Calculated properties

Calculations on YTaN2O (Pmc21) with DFT-r2SCAN yield an electron effective mass m* of 0.66 m_0.

With PBEsol+D3, we obtain for Na2CdSiSe2Te2 (C2, monoclinic) an electron effective mass m* of 0.15 m_0.

With DFT-PBEsol, we obtain for CsSrInBr6 (P312, trigonal) an electron effective mass m* of 0.69 m_0.

With HISS, we obtain for double half-Heusler Ti2Ni2InSb an electron effective mass m* of 0.47 m_0.

With mBJ, we obtain for ordered Mg0.2Hg0.8S0.8Se0.2 (R3m, rhombohedral) an electron effective mass m* of 0.13 m_0.

Calculations on ScIn2AlO6 (C2/m, monoclinic) with DFT-PBEsol yield an electron effective mass m* of 0.30 m_0.

Calculations on Mg2Al2S3Te2 (P-3m1, trigonal) with DFT (LDA) yield an electron effective mass m* of 0.34 m_0.

With DFT-r2SCAN, we obtain for Ag3SF (R3, rhombohedral) an electron effective mass m* of 0.29 m_0.

Calculations on SrCa2NSb (P4/mmm, tetragonal) with DFT-r2SCAN yield an electron effective mass m* of 0.20 m_0.

Calculations on ordered Cd0.6Hg0.4S0.8Se0.2 (R3m, rhombohedral) with mBJ yield an electron effective mass m* of 0.18 m_0.

With DFT-r2SCAN, we obtain for ordered Sr2OI1.5Br0.5 (Cm, monoclinic) an electron effective mass m* of 0.54 m_0.

With DFT-r2SCAN, we obtain for K2HfWO6 (Fm-3m) (remark: doubtful) an electron effective mass m* of 0.50 m_0.

With DFT-PBEsol, we obtain for MgLu2GeO6 (R-3) an electron effective mass m* of 0.37 m_0.

Calculations on MgHg2Cl6 (C2/m, monoclinic) with r²SCAN+D3(BJ) yield an electron effective mass m* of 0.46 m_0.

With r²SCAN+D3(BJ), we obtain for CaThBr6 (C2/m, monoclinic) (remark: doubtful) an electron effective mass m* of 7.89 m_0.

Calculations on cesium aluminum hydride (CsAlH4) (F-43m, cubic) with DFT-PBEsol yield an electron effective mass m* of 0.69 m_0.

With DFT-r2SCAN, we obtain for CsLiNiF6 (P312, trigonal) (remark: doubtful) an electron effective mass m* of 5.22 m_0.

With AM05, we obtain for Ba2Ca4HfO8 (I4/mmm, tetragonal) an electron effective mass m* of 0.69 m_0.

With BLYP, we obtain for CaZnTa2N2O4 (I-42m) an electron effective mass m* of 0.44 m_0.

Calculations on KNa4CuO2Se (P4/mmm, tetragonal) with PBEsol+U yield an electron effective mass m* of 0.51 m_0.

With DFT-r2SCAN, we obtain for PbZn3SSe3 (P3m1, trigonal) an electron effective mass m* of 0.81 m_0.

With vdW-DF-C09, we obtain for SrKTlO2 (C2/m, monoclinic) an electron effective mass m* of 0.59 m_0.

With rMS-RPBEl, we obtain for YAgSSe (R-3m, rhombohedral) an electron effective mass m* of 0.33 m_0.

Calculations on CaMgZnWO6 (R3, rhombohedral) with DFT-PBEsol yield an electron effective mass m* of 1.92 m_0.

Calculations on SrSnF6 (Fm-3m, cubic) with DFT-r2SCAN yield an electron effective mass m* of 0.71 m_0.

With DFT-PBEsol, we obtain for Cd2Mg3ZnTe6 (P1, triclinic) an electron effective mass m* of 0.12 m_0.

With DFT-PBEsol, we obtain for ordered Cs0.75Rb0.25CN (Fmm2, orthorhombic) an electron effective mass m* of 1.03 m_0.

With DFT-PBEsol, we obtain for BaSeI (Immm) an electron effective mass m* of 0.82 m_0.

Calculations on ordered Ba0.5Sr0.5IBr (Pmn21, orthorhombic) with DFT-r2SCAN yield an electron effective mass m* of 0.52 m_0.

With DFT-PBEsol, we obtain for Mg4GeTe3S2 (Cm, monoclinic) an electron effective mass m* of 0.32 m_0.

Calculations on Cd2MgZn3O6 (P1) with DFT-PBEsol yield an electron effective mass m* of 0.11 m_0.

With DFT-r2SCAN, we obtain for lithium magnesium borate (LiMgBO3) (P-1, triclinic) an electron effective mass m* of 0.52 m_0.